At the Stillinger-Weber (force field) level, CdZn3Se2Te2 (Cm, #8) (biaxially strained by +3.6% in the (001) plane) shows a strain energy Es of 20.93 meV/atom and a mean in-plane stress σ∥ (positive = tensile) of 3.369 GPa.
At the SevenNet-0 (machine-learned potential) level, ordered ZnSe0.5Te0.5 (R3m, #160) (biaxially strained by +2% in the (0001) plane) shows a strain energy Es of 5.402 meV/atom and a mean in-plane stress σ∥ (positive = tensile) of 1.621 GPa.